O-vacancy defect near the Hf0.5Zr0.5O2(100) (orthorhombic)/SiO2 (amorphous) interface, in orthorhombic Hf0.5Zr0.5O2, 5.9 Å from interface 1, at a mixed 1Hf/2Zr coordinated site / HSE06 (remark: one site in one model; this method missed its lab check) / isotropic hyperfine coupling constant A_iso of the 91Zr nucleus with the most spin density, charge state +1 -122.6 MHz